First-principles data

r2SCAN+rVV10 gives VSbP [Immm, No. 71] a total magnetic moment per atom of 0.0 Bohr magnetons per atom.
r2SCAN+U gives CuMg2NiO4 [Imma, No. 74] a total magnetic moment per atom of 0.4 Bohr magnetons per atom.